DFT results

With DFT (r2SCAN), we obtain for ZrVP in Pnma a rms displacement at 298 K (Zr, a) of 0.057 Å, a rms displacement at 298 K (Zr, b) of 0.054 Å, a rms displacement at 298 K (Zr, c) of 0.055 Å, a rms displacement at 298 K (V, a) of 0.056 Å, a rms displacement at 298 K (V, b) of 0.065 Å and a rms displacement at 298 K (V, c) of 0.054 Å.
Calculations on beta-manganese monoboride with DFT (r2SCAN) yield a rms displacement at 298 K (Mn, a) of 0.051 Å, a rms displacement at 298 K (Mn, b) of 0.049 Å, a rms displacement at 298 K (Mn, c) of 0.047 Å, a rms displacement at 298 K (B, a) of 0.064 Å, a rms displacement at 298 K (B, b) of 0.057 Å and a rms displacement at 298 K (B, c) of 0.063 Å.
With r2SCAN+U, we obtain for MgFe2SnO6 in R3 a rms displacement at 298 K (Mg, c) of 0.074 Å, a rms displacement at 298 K (Mg, perpendicular to c) of 0.069 Å, a rms displacement at 298 K (Fe, c) of 0.066 Å, a rms displacement at 298 K (Fe, perpendicular to c) of 0.062 Å, a rms displacement at 298 K (Sn, c) of 0.059 Å and a rms displacement at 298 K (Sn, perpendicular to c) of 0.056 Å.
With DFT (r2SCAN), we obtain for the zirconium manganese germanide ZrMn6Ge6 in P6/mmm a rms displacement at 298 K (Zr, c) of 0.067 Å, a rms displacement at 298 K (Zr, perpendicular to c) of 0.068 Å, a rms displacement at 298 K (Mn, c) of 0.064 Å, a rms displacement at 298 K (Mn, perpendicular to c) of 0.061 Å, a rms displacement at 298 K (Ge, c) of 0.060 Å and a rms displacement at 298 K (Ge, perpendicular to c) of 0.075 Å.
Calculations on the cesium vanadium sulfide CsVS2 in C2/c with r2SCAN+rVV10 yield a rms displacement at 298 K (S, a) of 0.139 Å, a rms displacement at 298 K (S, b) of 0.148 Å and a rms displacement at 298 K (S, c) of 0.112 Å.
Calculations on Cu2Mg7O9 in P-1 with DFT (r2SCAN) yield a rms displacement at 298 K (O, a) of 0.069 Å, a rms displacement at 298 K (O, b) of 0.068 Å and a rms displacement at 298 K (O, c) of 0.065 Å.
Calculations on HoPS4 in I41/acd with DFT (r2SCAN) yield a rms displacement at 298 K (Ho, c) of 0.091 Å, a rms displacement at 298 K (Ho, perpendicular to c) of 0.101 Å, a rms displacement at 298 K (P, c) of 0.084 Å, a rms displacement at 298 K (P, perpendicular to c) of 0.094 Å, a rms displacement at 298 K (S, c) of 0.106 Å and a rms displacement at 298 K (S, perpendicular to c) of 0.112 Å.
With r2SCAN+rVV10, we obtain for Gd6NiTe2 in P-62m a rms displacement at 298 K (Gd, c) of 0.101 Å, a rms displacement at 298 K (Gd, perpendicular to c) of 0.093 Å, a rms displacement at 298 K (Ni, c) of 0.105 Å, a rms displacement at 298 K (Ni, perpendicular to c) of 0.135 Å, a rms displacement at 298 K (Te, c) of 0.090 Å and a rms displacement at 298 K (Te, perpendicular to c) of 0.091 Å.
Calculations on the rubidium praseodymium chloride Rb2PrCl5 in Pnma with r2SCAN+rVV10 yield a rms displacement at 298 K (Cl, a) of 0.156 Å, a rms displacement at 298 K (Cl, b) of 0.136 Å and a rms displacement at 298 K (Cl, c) of 0.141 Å.
With r2SCAN+U, we obtain for B2CaMnO6 in R-3 a rms displacement at 298 K (Ca, c) of 0.073 Å, a rms displacement at 298 K (Ca, perpendicular to c) of 0.083 Å, a rms displacement at 298 K (Mn, c) of 0.065 Å, a rms displacement at 298 K (Mn, perpendicular to c) of 0.053 Å, a rms displacement at 298 K (B, c) of 0.077 Å and a rms displacement at 298 K (B, perpendicular to c) of 0.064 Å.
With DFT (r2SCAN), we obtain for the copper palladium oxide Cu2PdO4 in P-1 a rms displacement at 298 K (O, a) of 0.078 Å, a rms displacement at 298 K (O, b) of 0.074 Å and a rms displacement at 298 K (O, c) of 0.076 Å.
With DFT (r2SCAN), we obtain for tongbaite (chrome carbide) a rms displacement at 298 K (Cr, a) of 0.056 Å, a rms displacement at 298 K (Cr, b) of 0.052 Å, a rms displacement at 298 K (Cr, c) of 0.053 Å, a rms displacement at 298 K (C, a) of 0.070 Å, a rms displacement at 298 K (C, b) of 0.057 Å and a rms displacement at 298 K (C, c) of 0.070 Å.
With r2SCAN+U, we obtain for GeHfNi2O6 in R3 a rms displacement at 298 K (O, c) of 0.070 Å and a rms displacement at 298 K (O, perpendicular to c) of 0.066 Å.
With r2SCAN+U, we obtain for the manganese tantalum molybdenum oxide MnTaMoO6 in P4_2nm a rms displacement at 298 K (Mn, c) of 0.071 Å, a rms displacement at 298 K (Mn, perpendicular to c) of 0.080 Å, a rms displacement at 298 K (Ta, c) of 0.068 Å, a rms displacement at 298 K (Ta, perpendicular to c) of 0.070 Å, a rms displacement at 298 K (Mo, c) of 0.060 Å and a rms displacement at 298 K (Mo, perpendicular to c) of 0.064 Å.
Calculations on Ba(SCN)Cl in P21/m with DFT (r2SCAN) yield a rms displacement at 298 K (Ba, a) of 0.117 Å, a rms displacement at 298 K (Ba, b) of 0.114 Å, a rms displacement at 298 K (Ba, c) of 0.134 Å, a rms displacement at 298 K (C, a) of 0.117 Å, a rms displacement at 298 K (C, b) of 0.131 Å and a rms displacement at 298 K (C, c) of 0.140 Å.
Calculations on the strontium magnesium oxide SrMg2O3 in Immm with DFT (r2SCAN) yield a rms displacement at 298 K (Sr, a) of 0.081 Å, a rms displacement at 298 K (Sr, b) of 0.084 Å, a rms displacement at 298 K (Sr, c) of 0.079 Å, a rms displacement at 298 K (Mg, a) of 0.070 Å, a rms displacement at 298 K (Mg, b) of 0.065 Å and a rms displacement at 298 K (Mg, c) of 0.066 Å.